Crystal & Case & Functional & Remark & Result \\
\hline
GaN(0001), with OH on three in four of the top Ga atoms and H2O on the rest, after replacing 2.9 OH per nm² by Br & reaction OH(surface) + HBr(g) → Br(surface) + H2O(g), 1.05 nm² cell & RPBE//r²SCAN+rVV10 & not checked against measurements; a rebuilt layer, which a real surface needn't reach; the polar slab has an unscreened field; the starting surface has a lower form & average ΔE of reaction over the coverage range from zero to the present coverage -0.65 eV; interval-averaged reaction energy (coverage from 1.0/nm² to the current coverage) -0.73 eV \\
N-covered Ru(10$\bar{1}$0) at a coverage of 13.1 N atoms/nm², starting from the clean surface & reaction N(g) → N(surface), 0.92 nm² slab cell & RPBE//r²SCAN+rVV10 & r2SCAN+rVV10 missed its lab check; a rebuilt layer, which a real surface needn't reach; r2SCAN+rVV10's magnetism here may be an artefact & average ΔE of reaction over the coverage range from zero to the present coverage -4.92 eV \\
rearranged, fluorinated (10$\bar{1}$0) surface of wurtzite ZnO with fluorine on it, after exchange of 1.5 oxygen atoms per square nanometer for 2 F each & reaction O(surface) + F2(g) → 2 F(surface) + 1/2 O2(g), 1.34 nm² slab cell & r²SCAN+rVV10 & not checked against measurements; a rebuilt layer, which a real surface needn't reach & average ΔE of reaction over the coverage range from zero to the present coverage -4.15 eV \\
fluorinated monoclinic-phase HfO$_2$(001), 7.6 bridging F per nm², after adsorbing 7.6 HF per nm² & reaction HF(g) → HF(surface, split or whole), 1.05 nm² slab cell & RPBE//r²SCAN+rVV10 & not checked against measurements; a rebuilt layer, which a real surface needn't reach; the starting surface has a lower form & average ΔE of reaction over the coverage range from zero to the present coverage -0.75 eV; interval-averaged reaction energy (coverage from 5.7/nm² to the current coverage) -0.55 eV \\
fluorinated anatase TiO$_2$(001) with 4.7 terminal F/nm², after 2:1 F-for-O substitution at 2.3 O/nm² & reaction O(surface) + F2(g) → 2 F(surface) + 1/2 O2(g), 1.28 nm² slab cell & rev-vdW-DF2//r²SCAN+rVV10 & not checked against measurements; a rebuilt layer, which a real surface needn't reach & average ΔE of reaction over the coverage range from zero to the present coverage -4.24 eV \\
diamond(111), with one H on each top C atom, after adsorbing 2.3 O per nm² & reaction O(g) → O(surface), 0.88 nm² slab cell & rev-vdW-DF2//r²SCAN+rVV10 & r2SCAN+rVV10 missed its lab check on metals & average ΔE of reaction over the coverage range from zero to the present coverage -4.77 eV \\
S-covered Cu(100) at a coverage of 11.8 S atoms/nm², starting from the clean surface & reaction 1/2 S2(g) → S(surface), 1.01 nm² slab cell & RPBE//r²SCAN+rVV10 & r2SCAN+rVV10 missed its lab check; a rebuilt layer, which a real surface needn't reach & average ΔE of reaction over the coverage range from zero to the present coverage -1.26 eV; interval-averaged reaction energy (coverage from 7.9/nm² to the current coverage) -0.93 eV \\
restructured clean m-ZrO$_2$(001) after substituting 2 Br for each of 0.9 O atoms per nm² & reaction O(surface) + Br2(g) → 2 Br(surface) + 1/2 O2(g), 1.07 nm² slab cell & RPBE//r²SCAN+rVV10 & not checked against measurements & average ΔE of reaction over the coverage range from zero to the present coverage -0.59 eV \\
HF/α-Al$_2$O$_3$(1$\bar{1}$02) adsorption system (6.6 molecules nm⁻², initially clean surface) & reaction HF(g) → HF(surface, split or whole), 1.22 nm² slab cell & RPA@PBEsol//r²SCAN+rVV10 & not checked against measurements & average ΔE of reaction over the coverage range from zero to the present coverage -2.04 eV \\
H-covered Ir(111) at a coverage of 11.8 H atoms/nm², starting from the clean surface & reaction H(g) → H(surface), 0.76 nm² slab cell & r²SCAN+rVV10 & this method missed its lab check & average ΔE of reaction over the coverage range from zero to the present coverage -2.91 eV \\
N-covered Nb(110) at a coverage of 3.3 N atoms/nm², starting from the clean surface & reaction N(g) → N(surface), 0.92 nm² slab cell & rev-vdW-DF2//r²SCAN+rVV10 & r2SCAN+rVV10 missed its lab check & average ΔE of reaction over the coverage range from zero to the present coverage -7.97 eV \\
pristine hexagonal-phase La$_2$O$_3$(0001) slab after HF adsorption at 7.5 per nm² & reaction HF(g) → HF(surface, split or whole), 1.20 nm² slab cell & HSE06//r²SCAN+rVV10 & not checked against measurements; a rebuilt layer, which a real surface needn't reach & average ΔE of reaction over the coverage range from zero to the present coverage -2.49 eV; interval-averaged reaction energy (coverage from 5.8/nm² to the current coverage) -2.59 eV \\
(111)-oriented bixbyite Y$_2$O$_3$ hydroxylated to 3.1 bridging OH per nm² and then covered with 4.1 adsorbed HCl per nm² & reaction HCl(g) → HCl(surface, split or whole), 1.94 nm² slab cell & RPBE//r²SCAN+rVV10 & not checked against measurements; a rebuilt layer, which a real surface needn't reach & average ΔE of reaction over the coverage range from zero to the present coverage -1.36 eV; interval-averaged reaction energy (coverage from 3.1/nm² to the current coverage) -0.83 eV \\
initially clean (100) surface of ZrN after 1.2 N per nm² have each been replaced by 3 Cl & reaction N(surface) + 3/2 Cl2(g) → 3 Cl(surface) + 1/2 N2(g), 0.84 nm² slab cell & RPBE//r²SCAN+rVV10 & not checked against measurements & average ΔE of reaction over the coverage range from zero to the present coverage -5.67 eV \\
I-covered Al(100) at a coverage of 6.3 I atoms/nm², starting from the clean surface & reaction 1/2 I2(g) → I(surface), 1.27 nm² slab cell & rev-vdW-DF2//r²SCAN+rVV10 & r2SCAN+rVV10 missed its lab check; a rebuilt layer, which a real surface needn't reach & average ΔE of reaction over the coverage range from zero to the present coverage -1.49 eV; interval-averaged reaction energy (coverage from 3.1/nm² to the current coverage) -1.56 eV \\
initially clean NiSi(010) (Pnma setting, b the shortest axis) after adsorption of 0.9 O/nm² & reaction H2O(g) → O(surface) + H2(g), 1.13 nm² slab cell & RPBE//r²SCAN+rVV10 & not checked against measurements; a rebuilt layer, which a real surface needn't reach; the starting surface has a lower form & average ΔE of reaction over the coverage range from zero to the present coverage -0.63 eV \\